Simulation summary

Within LDA on r2SCAN geometries, the antiphase boundary on (110) in aluminum arsenide (AlAs) (space group F4̄3m) (laterally shifted from the ideal geometry, p = 10×10²⁰ cm⁻³) (remark: not checked against measurements) is found to have a fault energy per unit area of 749 mJ/m².

Within LDA on r2SCAN geometries, the inclusion of four cubically stacked layers on (0001) in CdSe (space group P63mc) (both faces together) (remark: not checked against measurements) is found to have a fault energy per unit area of -12.0 mJ/m².

the intrinsic stacking fault on (111) in a random fcc Cu0.917Ti0.083 alloy (without segregation) was studied in DFT-r2SCAN (remark: this method missed its lab check; a lower, probably false magnetic state was set aside; this method probably overstates the magnetism), where its stacking fault energy equals 33.6 mJ/m².

The antiphase boundary on (111) in Ni3Si (space group Pm-3m) (with a shift of 1/2[1-10]) was studied in LDA on r2SCAN geometries (remark: the same calculation in r2SCAN missed its lab check), where its fault energy per unit area equals 575 mJ/m².

The coherent twin boundary on (111) in BN (space group F-43m) (a rotation twin, under 3% compressive strain along the plane's normal, counting the work against that constant stress) was studied in PBEsol on r2SCAN geometries (remark: not checked against measurements), where its fault energy per unit area equals 143 mJ/m².

The intrinsic stacking fault on (111) in gallium phosphide (GaP) (space group F4̄3m) (p = 2×10²⁰ cm⁻³) was studied in PBEsol on r2SCAN geometries (remark: not checked against measurements), where its fault energy per unit area equals 37.6 mJ/m².

Within PBEsol on r2SCAN geometries, the I1 stacking fault on (0001) in Ti (space group P6₃/mmc) (biaxially stretched by 2% in the plane) (remark: not checked against measurements) is found to have a fault energy per unit area of 191 mJ/m².

Within DFT-r2SCAN, the intrinsic stacking fault on (111) in SiC (space group F-43m) (under 2% compressive biaxial strain in the plane) (remark: not checked against measurements) is found to have a fault energy per unit area of -4.6 mJ/m².